DFT results

formula & symmetry & case & theory & remark & result \\
\hline
Ti substituting for one Al atom in the top layer of Al/Ru-terminated RuAl(110) & - & - & rev-vdW-DF2 & - & height of Ti above the clean surface's top atoms -0.04 Å; displacement of Ti from the lattice site 0.04 Å; distance from Ti to the nearest Ru 2.54 Å; distance from Ti to the nearest Al 2.97 Å; Bader charge of Ti 1.18 e; largest displacement of a host atom 0.05 Å \\
O-covered Ir(111) (1.0 O atoms per nm² on the terrace) & - & etch step *IrO + *O → IrO2(g) (the Ir is an adatom, and takes O from the terrace), 1.02 nm² slab cell & RPBE//r2SCAN+rVV10 & not checked against measurements; a structure isn't fully relaxed; the open-shell product is less sure & desorption energy of the gaseous product (from its lowest adsorbed form found) 2.93 eV \\
cubic AlAu$_2$Zr$_3$ & Fd-3m & DFT-r2SCAN optimised crystal structure & DFT-r2SCAN & - & product ρλ of resistivity and mean free path (constant mean free path) 30.0 ×10⁻¹⁶ Ω m² \\
InGaZnO$_4$ (amorphous) & - & O atom (bonded to 1 In, 1 Ga and 1 Zn at 1.86 to 2.02 Å), no defects, quench #2 & DFT-r2SCAN & such values missed their lab check; a learned potential made the glass & quadrupole coupling C_Q of ¹⁷O 5.10 MHz; field-gradient asymmetry η 0.63 \\
the aqueous conversion of [Mn(NH3)2(H2O)4]²⁺ (octahedral, sextet) to [Mn(NH3)2(H2O)3]²⁺ (trigonal bipyramidal, sextet) & - & balanced by liquid water & PBE0-D3(BJ)/SMD//B3LYP-D4 with no outer waters & not checked against measurements & standard Gibbs energy change at 25 °C 11.0 kJ/mol \\
InAs (F-43m) with a substitutional aluminum concentration of 1.1×10²¹ cm⁻³ (6.25% of the indium sublattice) & - & periodic dopant array, charge state q = 0, cell fixed to the undoped r2SCAN+rVV10 lattice, no SOC & TASK on r2SCAN geometries & not checked against measurements & band velocity relative to the undoped band's (corrected for the array's band folding, conduction band, at the level that one electron per dopant would reach) 0.98; spectral weight kept by the unfolded band (conduction band, at the level that one electron per dopant would reach) 97 %; share of the band on Al (conduction band, at the level that one electron per dopant would reach) 1.4 %; share of the band on the replaced atom before doping (conduction band, at the level that one electron per dopant would reach) 3.2 % \\
gas-phase ion-pair formation e⁻ + TiCp2Me2 → TiCpMe2⁺ + Cp⁻ + e⁻ & - & - & ωB97M-V//ωB97X-D3(BJ) & not checked against measurements & thermochemical threshold energy at 0 K 8.05 eV \\
Ge (germanium) & - & N substitutional, total spin moment of 0 μB in the +1 charge state and 1 μB in the 0 charge state & DFT-r2SCAN & this method missed its lab check & transition level above valence band (+1/0) 0.06 eV; transition level below conduction band (+1/0) 0.38 eV \\
amorphous In-Ga-Zn oxide (In:Ga:Zn = 1:3:2) & - & Ga atom (neighbours O at 1.77, 1.79 and 1.82 Å; nearest metal Ga at 3.04 Å; 2.17 Å from the defect) at an O vacancy (charge +1; the missing O was bonded to 2 Ga and 1 Zn; nearest metals Ga at 1.9 Å, Zn at 2.0 Å, Ga at 2.2 Å, Ga at 3.7 Å and Zn at 3.9 Å) & DFT-r2SCAN & a learned potential made the glass; this form is never the stable one in HSE06 & net s spin on the atom (in its PAW sphere) 0.006 electrons; net p spin on the atom (in its PAW sphere) 0.014 electrons; net d spin on the atom (in its PAW sphere) 0.008 electrons \\
wet-etch step in which aqueous HF$_2$⁻ breaks the Si-H bond of SiGe (modeled as the cluster Si(GeH$_3$)$_2$(OH)-H) & - & 3 additional explicit water molecules, 1 M etchant, associative mechanism & ωB97M-V/SMD//B3LYP-D4 & this method missed its lab check & electronic energy of the reactant complex relative to the separated reactants -44.2 kJ/mol; electronic energy of the first transition state relative to the separated reactants (Si-F forms) -17.4 kJ/mol; electronic energy of the intermediate relative to the separated reactants (adduct) -28.3 kJ/mol; electronic energy of the second transition state relative to the separated reactants (Si-H breaks and 2 H transfers) 14.5 kJ/mol; electronic energy of the product complex relative to the separated reactants -99.8 kJ/mol \\
a shorted capacitor of tetragonal (P4mm) PbTiO3 (001) between SrO-ended SrRuO3(001) electrodes & - & 17 cation planes thick, ending in TiO2, cubic perovskite SrRuO3 strained to fit the film, abrupt single-domain model, with Al in place of all the outermost cations at its top interface, polarized toward the top interface, at the interface that the polarization points away from & r2SCAN+rVV10 & not checked against measurements & areal density of contacts from the film's Ti to the electrode's O 6.6 per nm²; shortest length of contacts from the film's Ti to the electrode's O 2.30 Å; mean length of contacts from the film's Ti to the electrode's O 2.30 Å; areal density of contacts from the film's O to the electrode's Sr 26.6 per nm²; shortest length of contacts from the film's O to the electrode's Sr 2.55 Å; mean length of contacts from the film's O to the electrode's Sr 2.55 Å \\
rutile TiO$_2$ supercell (8 formula units) with 1 Al and 1 Ta substituting for Ti atoms & - & MoO$_2$-clamped (110) epitaxial film, most stable arrangement identified, space group Cm, ideal rutile axis convention with a ≤ b & r2SCAN+rVV10 & not checked against measurements; for one orientation of the dopants; undoped rutile TiO2 comes out much too soft; includes local shifts around the defects & mean polar displacement of Ti along a 0.002 Å; mean polar displacement of Ti along b 0.002 Å; mean polar displacement of Ti along c 0.020 Å \\
O-deficient t-HfO$_2$ (P42/nmc) with 3.12% of O sites vacant and uncompensated & - & in its most stable orientation for a coherent match to the (001) plane of the polar polymorph under -2% biaxial strain, Hf$_{32}$O$_{62}$ supercell & r2SCAN+rVV10 & - & mean Bader charge of Hf 2.66 e; mean Bader charge of O -1.37 e \\
gas-phase dissociative electron attachment e⁻ + SeH(NMe2) → Se(NMe2)⁻ + H & - & - & B2GP-PLYP-D3(BJ)//ωB97X-D3(BJ) & not checked against measurements & thermochemical threshold energy at 0 K 1.26 eV \\
gaseous Sn(hmds)⁻ & - & anion of: (bis(trimethylsilyl)amido)tin & ωB97M-V//ωB97X-D3(BJ) & - & ground-state spin multiplicity 3 \\
process e⁻ + PtCl₂(CO)₂ → PtCl₂(CO)⁻ + CO (DEA, gas phase) & - & - & PBE0-D3(BJ)//ωB97X-D3(BJ) & not checked against measurements & thermochemical threshold energy at 0 K -1.22 eV \\
perovskite SrTiO3 with 1 La for Sr and 1 N for O in 4 formula units & - & lowest arrangement found, stress-free, space group P1, pseudocubic axes a ≤ b ≤ c & DFT (LDA) & not checked against measurements; the cell is polar, so this may be a frozen ferroelectric's response; omits the quantum motion that keeps real SrTiO3 non-polar; includes local shifts around the defects & ionic polarization from formal charges 6.6 μC/cm² \\
bare ruthenium (0001) substrate compared with a beta-Si$_3$N$_4$ (0001) substrate exposing 6.0 OH and 6.0 NH sites per nm² & - & initial uptake of bis(ethylcyclopentadienyl)ruthenium after the inhibitor acetic acid (100 Pa; a full layer wherever it stays), partial pressure of the precursor: 10 Pa & transition-state theory on optB88-vdW//r2SCAN+rVV10 (no better than guessing on published processes) & r2SCAN+rVV10 missed its lab check on sticking probabilities; first steps on ideal surfaces, not a film's selectivity; the slab has a lower form; this approach missed its lab check on selectivity; uptake on Ru(0001) is rough & log10 of the uptake rate on Ru(0001) over that on hydroxylated Si3N4 (150 °C) -23.1; log10 of the uptake rate on Ru(0001) over that on hydroxylated Si3N4 (250 °C) -20.0; log10 of the uptake rate on Ru(0001) over that on hydroxylated Si3N4 (350 °C) -17.8 \\
initially bare NiAl(110), after adsorbing 8.7 Br per nm² & - & reaction 1/2 Br2(g) → Br(surface), 0.92 nm² cell & rev-vdW-DF2//r2SCAN+rVV10 & r2SCAN+rVV10 missed its lab check & mean reaction energy (from zero up to this coverage) -1.68 eV; mean reaction energy (from 4.3 per nm² up to this coverage) -1.65 eV \\
cubic W (tungsten) & Im-3m & step along [1-10] on the (110) surface, unreconstructed, monatomic step, from vicinal (3 3 -2), terrace width 4.7 Å & DFT-PBEsol & the same calculation in r2SCAN+rVV10 missed its lab check & step formation energy per period 1031 meV; step formation energy per length 230.9 meV/Å \\
α-cristobalite SiO$_2$(101) surface with 4.9 single silanol groups per nm² & - & band of the bend of OH bonded to Si (the lower in wavenumber of 2 such; one mode per cell) at the reacting site before the step O-Hf(C5H5)(NMe2)2* → O-HfH(C5H5)(NMe2)* + MeN=CH2 (earlier: HfCp(NMe2)3 binds at O-H and loses NMe2 as HNMe2), 1.6 nm² per periodic cell & DFT-PBEsol & not checked against measurements; rough, from few k-points & infrared intensity (per cell, summed over both in-plane directions) 3.7 km/mol \\
interstitial Co in p-OSG (SiCOH), CH3/Si = 2/3 & - & charge: 0, configurational average over supercells & DD-PBE0 on r2SCAN geometries & not checked against measurements; the glass is a bond-switching model; charge or spin leaves the guest in some cells; a saddle is unconfirmed; a lower path may be missing; an electronic state is unsure & barrier to migrate 10 Å from its lowest site 2.72 eV \\
isolated Al atom on a suspended pristine 1H-TaS$_2$ monolayer & - & - & RPBE on rev-vdW-DF2 geometries & the same calculation in r2SCAN+rVV10 missed its lab check & binding energy (at its deepest site, against the free atom, positive if bound) 2.91 eV; energy relative to the free atom (at the transition state for passing through) 0.21 eV \\
freestanding (111)-oriented HfO$_2$ thin film 8 cation layers thick, cut from the ferroelectric orthorhombic Pca2_1 phase & - & polar axis along c, clean surfaces & PBEsol on r2SCAN+rVV10 geometries & not checked against measurements & energy of the crystal that it was cut from relative to the bulk monoclinic (P21/c) phase 60.0 meV per cation; vacuum level at the polarization's positive face minus that at its negative face -3.34 eV \\